We ran r²SCAN+D3(BJ) on C18H10Cl2Bi2 in P21/c and found that its electron effective mass is 1.96 m_e.

We ran DFT-r2SCAN on PbAg2S2 in I4_1/amd, No. 141 and found that its electron effective mass is 0.23 m_e.

When NaLiV2S4 in P-3m1, No. 164 is calculated with DFT-r2SCAN, the electron effective mass is 0.88 m_e.

When wolframite InNbO4 (+1.5% uniaxial strain along [010]) is calculated with DFT-PBEsol, the electron effective mass is 1.10 m_e.

We ran LAK on 2H-YCuO2 in P63/mmc (-2.4% biaxial strain in the (10-10) plane) and found that its electron effective mass is 0.72 m_e.

When K5AuCl4 in C2/m is calculated with revTPSS, the electron effective mass is 0.85 m_e.

We ran r²SCAN+D3(BJ) on C18H14N2S4 in P21/c (-1% biaxial strain in the (100) plane) (remark: doubtful: the result may have an error that comes from the set-up or the analysis) and found that its electron effective mass is 2.21 m_e.

We ran TASK on C28H26Sn2 in P-1, No. 2 and found that its electron effective mass is 3.07 m_e.

We ran PBEsol+D3(BJ) on MgHgZnCdS4 in Cm and found that its electron effective mass is 0.13 m_e.

We ran GFN1-xTB (tight binding) on W3MoS8 in Imm2, No. 44 (-3% biaxial strain in the (010) plane, other dimensions held) (remark: doubtful: it relaxed to a cell whose proportions differ from the given one's by over 8%) and found that its electron effective mass is 0.84 m_e.

We ran DFT-r2SCAN on KH2PO3Se in Cm, No. 8 (+2.4% shear strain between [100] and [010]) and found that its electron effective mass is 0.44 m_e.

When Al2Se3S2 in Cm, No. 8 is calculated with r²SCAN+D3(BJ), the electron effective mass is 0.65 m_e.

When LiTaRhTl in F-43m, No. 216 is calculated with DFT-PBEsol, the electron effective mass is 3.64 m_e.

When Na2PtC6N6 in P-31m (+1.5% biaxial strain in the (0001) plane, other dimensions held) is calculated with mTASK (remark: doubtful), the electron effective mass is 4.93 m_e.

We ran SCAN+rVV10 on Li2SnGeO4 in Cm, No. 8 (remark: doubtful) and found that its electron effective mass is 0.65 m_e.

We ran DFT-HSE06 on Au3TaS3Te in R3m and found that its electron effective mass is 0.28 m_e.

We ran PBEsol+D3(BJ) on C22H15I2O6P in P1, No. 1 (remark: doubtful) and found that its electron effective mass is 4.66 m_e.

We ran DFT-r2SCAN on Ag3CuS2 in I4_1/a, No. 88 (-1.6% biaxial strain in the (001) plane) and found that its electron effective mass is 0.48 m_e.

When Mg2SnSiN4 in I-42m (at 1.5 GPa) is calculated with PBEsol+D3, the electron effective mass is 0.24 m_e.

We ran DFT-HSE06 on SrCu2O2 in I4_1/amd, No. 141 (+2.25% uniaxial strain along [110]) and found that its electron effective mass is 0.37 m_e.

When SnHg3S4 in P-43m (-1% biaxial strain in the (001) plane) is calculated with DFT-HSE06 (remark: doubtful), the electron effective mass is 0.31 m_e.

When C2N4O4S3 in C2/c, No. 15 is calculated with DFT-r2SCAN, the electron effective mass is 3.36 m_e.

We ran DFT-PBEsol on Al2Ga2S5Se in C2 (+0.75% biaxial strain in the (001) plane) (remark: doubtful) and found that its electron effective mass is 0.12 m_e.

When TlLi2BiCl6 in R-3 (at 2 GPa) is calculated with DFT-r2SCAN, the electron effective mass is 0.76 m_e.